Calculations on HgZn2S3 (P63mc) with DFT (r2SCAN) (remark: without LO-TO splitting) yield a highest phonon wavenumber at q = 0 (without LO–TO splitting) of 339 1/cm.